Simulation summary

We ran r2SCAN on Zr_Bi in tetragonal zircon BiVO4 (sublattice concentration 1/6) (remark: doubtful: the cell isn't fully relaxed) and found that its computed largest gap near E_F is 2.615 eV and its computed occupied-unoccupied gap is 0.000 eV.
When a (110)-oriented tetragonal CaYPt2 surface [P4/mmm] (thickness t = 9.8 Å) is calculated with r2SCAN+SOC, the E_surf is 1.01 J/m2.
When the (11-20) surface of PbSe [P63/mmc] (8.4 Å film) is calculated with BLYP, the computed E_g^dir is 1.070 eV. Experimentally, bulk PbSe (rocksalt, Fm-3m) has a smallest direct gap of 0.29 eV (300 K, direct).
We ran r2SCAN on Au_Pd in monoclinic SrPdIn4 [P21/m] (sublattice concentration 1/4) (remark: doubtful) and found that its substitution energy E_sub is 0.39 eV.
When Rh_Ge^0 (4-fold site) in tetragonal La2Rh4ZnGe3 [P-4m2] (30 atoms/cell) is calculated with HSE06, the density of states within about 0.4 eV of the Fermi energy is 0.419 states/eV per atom.
We ran r2SCAN+D3(BJ)-ATM on tetragonal TiAgAl2 [P4mm] and found that its density of states within about 0.4 eV of the Fermi energy is 0.480 states/eV per atom.
We ran PBEsol on monoclinic Sr8RhAu2 [C2/m] (remark: without LO-TO splitting) and found that its highest-frequency Γ mode without LO–TO splitting is 155 1/cm.
We ran r2SCAN on Ba_K in rhombohedral KTlCl2 [R3m] (sublattice concentration 1/7) and found that its substitution energy E_sub is -0.78 eV.
We ran SevenNet-0 (machine-learned potential) on monoclinic IrCo5 [Cm] (remark: without LO-TO splitting) and found that its highest-frequency Γ mode without LO–TO splitting is 266 1/cm.
When a (110)-oriented monoclinic CrTi2Te4 surface [C2/m] (thickness t = 3.6 Å) is calculated with TASK, the CBM depth below vacuum is 4.76 eV.
We ran PET-MAD-S 1.6 (machine-learned potential) on Mo_W^0 in hexagonal TaW2MoSe8 [P-6m2] (36-atom supercell, referenced to the pure elements) (remark: doubtful: it includes the strain energy of another functional's geometry) and found that its energy of formation is -0.39 eV.
When the (110) surface of Ta4CoAl [P4/mcc] (8.8 Å film) is calculated with r2SCAN, the work function Φ is 3.97 eV.
We ran HSE06 on tetragonal RbKTlFeO4 [I-4] (remark: not the ground state) and found that its cell volume per atom is 18.5 Å^3/atom.
When V_Br^0 in hexagonal La5Sb3Br [P63/mcm] (36-atom supercell, referenced to the pure elements) is calculated with optB88-vdW (remark: doubtful: it includes the strain energy of another functional's geometry), the energy of formation is 3.57 eV.
We ran r2SCAN on S substituting for N (next to 4 Al) in Ga4Al3N3P4 [Cm] (1 in 9) and found that its computed occupied-unoccupied gap is 0.000 eV.
When orthorhombic Co2Zn2SnGe [Amm2] is calculated with r2SCAN, the length of lattice vector a is 4.294 Å, the unit-cell parameter b is 5.378 Å, the c is 8.095 Å, the density is 7.816 g/cm³, the average nearest-neighbor distance ⟨d_NN⟩ is 2.435 Å and the mean interatomic distance between germanium and its 10 nearest neighbouring atoms is 2.727 Å.
When Nb_Si^0 (site 1 of 3) in trigonal NbTi2Si3C6 [P3m1] (48-atom supercell, referenced to the pure elements) is calculated with MACE-MPA-0 (machine-learned potential), the energy of formation is 0.83 eV.
We ran r2SCAN0 on H_i^0 in monoclinic Cs5F4Cl [C2/m] (30 atoms/cell) and found that its maximum local spin moment is 0.027 μ_B.
We ran HSE06 on a vanadium atom occupying a Mg lattice site in CaTi2O4-type MgAl2O4 (sublattice concentration 1/10) (remark: doubtful: the result may have an error that comes from the set-up or the analysis) and found that its average distance from the impurity site to the 6 nearest atoms is 2.158 Å.
We ran HSE06 on V_Al^0 (site 1 of 3) in monoclinic GaAl3B2P6 [C2] (36 atoms/cell) and found that its computed largest gap near E_F is 0.491 eV and its computed occupied-unoccupied gap is 0.000 eV.
We ran PBEsol on a (100)-oriented orthorhombic ScVSb surface [Pnma] (thickness t = 10.7 Å) and found that its density of states within about 0.2 eV of the Fermi energy is 0.952 states/eV per atom, its spin polarization ratio near the Fermi energy is 1.43 % and its maximum local spin moment is 2.281 μ_B.
When Ag substituting for Cu in delafossite CuGaO2 [R-3m] (25% Ag) is calculated with HSE06, the length of lattice vector a is 2.990 Å, the c is 17.53 Å, the average distance from the impurity site to the 2 nearest atoms is 2.027 Å and the volume change per atom is 2.457 %.
We ran PBEsol on Ag_Ni (site 2 of 4) in hexagonal Pd3Ni7 [P-6m2] (x_Ag = 14.3%) and found that its length of lattice vector a is 2.621 Å, its c is 20.99 Å, its average distance from the impurity site to the 12 nearest atoms is 2.666 Å and its volume change per atom is 5.229 %.
When the (11-20) surface of Y2PTe [P63/mmc] (10.1 Å film) is calculated with r2SCAN+SOC, the work function Φ is 3.23 eV.